We ran ωB97M-V//ωB97X-D3(BJ) on the protolytic elimination of CH₃OH from Si(OCH₃)₄ + HI to form SiI(OCH₃)₃ in the gas phase (remark: this method missed its lab check on activation energies) and found that its activation enthalpy ΔH‡ at 298 K for the singlet pathway from isolated reactants is 76.1 kJ mol⁻¹. When the gas-phase abstraction RhH(CO)4 + Br → Rh(CO)4 + HBr is calculated with PBE0-D3(BJ)//ωB97X-D3(BJ) (remark: the same calculation in ωB97M-V missed its lab check on activation energies), the activation enthalpy ΔH‡ at 298 K for the doublet pathway from isolated reactants is -44.5 kJ mol⁻¹. We ran ωB97M-V//ωB97X-D3(BJ) on the gas-phase abstraction Pt(CH3)2(cod) + NH2 → Pt(CH2)(CH3)(cod) + NH3 (cod: 1,5-cyclooctadiene) (remark: this method missed its lab check on activation energies) and found that its activation enthalpy ΔH‡ at 298 K for the doublet pathway from isolated reactants is 18.6 kJ mol⁻¹. When the ligand redistribution VOCl₃(g) + SiH(CH₃)₃(g) → VH(O)Cl₂(g) + SiCl(CH₃)₃(g) is calculated with PBE0-D3(BJ)//ωB97X-D3(BJ) (remark: not checked against measurements), the activation enthalpy ΔH‡ at 298 K for the singlet pathway from isolated reactants is 62.8 kJ mol⁻¹. When the ligand redistribution TaH₂(CH₃)Cl₂(g) + SiH₄(g) → TaH₃Cl₂(g) + SiH₃CH₃(g) is calculated with PBE0-D3(BJ)//ωB97X-D3(BJ) (remark: not checked against measurements), the activation enthalpy ΔH‡ at 298 K for the singlet pathway from isolated reactants is 73.0 kJ mol⁻¹. We ran CCSD(T)//ωB97X-D3(BJ) on the protolytic elimination of CH₄ from Al(CH₃)₃ + CH₃SH to form Al(CH₃S)(CH₃)₂ in the gas phase (remark: the same calculation in ωB97M-V missed its lab check on activation energies) and found that its activation enthalpy ΔH‡ at 298 K for the singlet pathway from isolated reactants is 17.5 kJ mol⁻¹. When the protolytic elimination of HCl from SiClI₃ + HI to form SiI₄ in the gas phase is calculated with PBE0-D3(BJ)//ωB97X-D3(BJ) (remark: the same calculation in ωB97M-V missed its lab check on activation energies), the activation enthalpy ΔH‡ at 298 K for the singlet pathway from isolated reactants is 152.6 kJ mol⁻¹. We ran r²SCAN-D4//ωB97X-D3(BJ) on the gas-phase reaction MoCp2 + Si(OH)(NH2)3 → MoH(OSi(NH2)3)Cp2 (second reactant: a molecular model of a silanol on nitride; surface modeled: silicon nitride) (remark: not checked against measurements) and found that its activation enthalpy ΔH‡ at 298 K for the singlet pathway from isolated reactants is 16.2 kJ mol⁻¹.